Calculated properties

At the r2SCAN + SOC level, SrHg2 [#74] (r²SCAN geometry, a < b < c setting) shows a vF (Fermi-surface average) of 6.32 ×10⁵ m/s.
According to rev-vdW-DF2//r2SCAN+rVV10, the reaction Ru(tmm)(CO)3 → Ru(tmm)(CO)2* + CO* (Ru(tmm)(CO)3 = tricarbonyl(trimethylenemethane)ruthenium) at a full inhibitor layer of ethanol (bound by EtOH → C2H5O* + ½ H2; 4.2 per nm²) on pristine Pt(111) (1.67 nm² periodic slab model) (remark: not checked against measurements; the reference layer relaxed to a lower form) has a final-state energy with products adsorbed, relative to reactants at infinite separation of 0.14 eV.
At the PBE0-D3(BJ)/SMD//B3LYP-D4 with no outer waters level, the aqueous equilibrium [Ag(CN)2]⁻ + CN⁻ ⇌ [Ag(CN)3]²⁻ (ligand, in any protonation state: cyanide) (remark: the same calculation in ωB97M-V/SMD missed its lab check; the method's mean absolute error on like measurements is 8.8 log units) shows a binding constant expressed as log10 K at 25 °C of 1.3.
According to r2SCAN+rVV10, one Bi atom on free-standing monolayer 1H-WSe2 with one Se vacancy in the upper face (remark: this method missed its lab check) has an Eb at the lowest-energy site, relative to the free atom (positive = bound) of 2.84 eV, a transition-state energy for penetration relative to the free atom of 4.84 eV, a formation energy at the most stable site, referenced to bulk Bi of -0.30 eV, a ΔETS for passing through the sheet (ref. bulk Bi) of 7.39 eV, an energy at the most stable site relative to an adatom on the pristine sheet of -2.55 eV and a transition-state energy of through-layer migration, adatom on the pristine layer as reference of 5.13 eV.